* MoSi2-type Al2Os: r²SCAN calculated VBM–CBM gap 0.46 eV
* Ag2GeTe3(110) (Cmc21), 19.8 Å slab: HSE calculated VBM–CBM gap 1.00 eV [expt.: bulk Ag2GeTe3 (phase not stated): band gap = 0.25 eV (thermal gap, transport)]
* CdPt10SbSi2 (I4/mmm): HSEsol calculated VBM–CBM gap 0.00 eV
* SnPb3Te2Se2 (C2/m): HSE calculated VBM–CBM gap 0.65 eV
* ZnPdZrMg(110) (F-43m), 13.7 Å slab: HSE calculated VBM–CBM gap 0.00 eV
* In4SiCS2 (I-42m): PBE0+SOC calculated VBM–CBM gap 1.85 eV
* AlGaSc, (001)-oriented slab, film thickness ~8 Å, plane indexed on the ordered lattice, In replacing the outermost Ga atoms: HSE calculated VBM–CBM gap 0.00 eV
* RbSb(001) (P212121), 12.7 Å slab: HISS calculated VBM–CBM gap 1.45 eV [expt.: bulk RbSb (P212121): band gap = 0.88 eV]
* Ge3NO4F3 (R3): HSE calculated VBM–CBM gap 2.82 eV
* MoCs2OF5, (100)-oriented slab, thickness ≈ 10 Å, indexed as {110} in the underlying cubic cell: HSE calculated VBM–CBM gap 3.00 eV
* V4Cr3 (Cm), (010) surface, 5.8 Å film: HSE calculated VBM–CBM gap 0.00 eV
* AlYMg, (10-10)-oriented slab, around 9 angstroms thick, outermost yttrium swapped out for scandium: HSE calculated VBM–CBM gap 0.00 eV
* CdGeAs2 (Fdd2): MS2 (remark: doubtful: the gap is so narrow that the bands may be crossed or inverted) calculated VBM–CBM gap 0.05 eV [expt.: CdGeAs2 (I-42d): band gap = 0.53 eV]
* ZrPdAg (I4mm), (100) surface, 8.7 Å film: HSE calculated VBM–CBM gap 0.00 eV
* MgOsO4 (Cmmm), (010) surface, 13.0 Å film: GGA-PBEsol calculated VBM–CBM gap 0.00 eV
* AlMo (P4/nmm): HSEsol calculated VBM–CBM gap 0.00 eV
* NiRb2Br5(100) (I4mm), 14.9 Å slab: HISS calculated VBM–CBM gap 1.16 eV
* PtSnSSe3 (Cm), 2D sheet, number of layers: 2: r²SCAN+rVV10 calculated VBM–CBM gap 0.89 eV
* Bi2Ca4AsPO12 (Cm): r²SCAN+D4 calculated VBM–CBM gap 3.86 eV
* BaN3Cl(010) (P21/m), 8.9 Å slab: HSE calculated VBM–CBM gap 5.38 eV
* ScAuIn (P63/mmc), (10-10) surface, 4.1 Å film: r²SCAN+D3(BJ)-ATM calculated VBM–CBM gap 0.00 eV
* YLuO4, (010)-oriented slab, film thickness ~7 Å, plane indexed on the ordered lattice, La replacing the outermost Lu atoms: HSE calculated VBM–CBM gap 3.97 eV
* In2Mg2Ca3, (001)-oriented slab, film thickness ~10 Å, plane indexed on the ordered lattice, Ba replacing the outermost Ca atoms: HSE calculated VBM–CBM gap 0.00 eV
* Al3GaGe4Se4 (Pm): r²SCAN+D3(BJ) calculated VBM–CBM gap 1.01 eV
* Co2Pt6Ni (Fmmm): r²SCAN calculated VBM–CBM gap 0.00 eV
* AlAgAu2(110) (P4/mmm), 6.6 Å slab: HSE calculated VBM–CBM gap 0.00 eV
* Bi2S2Te (Fmmm): r²SCAN calculated VBM–CBM gap 0.00 eV
* MgAgCuIn (F-43m), (110) surface, 6.9 Å film: HSE calculated VBM–CBM gap 0.00 eV
* ReMoS3Te (Pmn21), 2D sheet, 1-layer: HSE06+D3(BJ) calculated VBM–CBM gap 0.00 eV
* Cs2CaCl2I2 (I4/mmm), (100) surface, 5.4 Å film: HSE03 calculated VBM–CBM gap 4.76 eV
* Zr5Sc4(110) (I4/mmm), 13.5 Å slab: HISS calculated VBM–CBM gap 0.00 eV
* SnLi6Si2F18 (P3): HSE calculated VBM–CBM gap 8.67 eV